Compound; Symmetry; Method; Mixing energy relative to Rh and Cu in the Fm-3m structure [meV per atom]; Direction-averaged Drude plasma frequency [eV]; Bare in-plane plasma frequency ωp,ab [eV]; Intraband plasma frequency ωp (E ∥ c) [eV]; Directionally averaged resistivity–mean free path product [10⁻¹⁶ Ω m²]; Bulk resistivity × MFP, basal plane [10⁻¹⁶ Ω m²]
CuRh; P4/mmm; GGA-PBE; 149.2; 6.789; 7.232; 5.802; 4.440; 4.025